DFT (PBEsol) run on Ba₆InAu (I4/mmm) (remark: without LO-TO splitting) finished: highest-frequency Γ mode without LO–TO splitting = 109 cm⁻¹
DFT (PBEsol) run on Nb₃WAl₂B₂ (P3m1) (remark: without LO-TO splitting) finished: highest-frequency Γ mode without LO–TO splitting = 706 cm⁻¹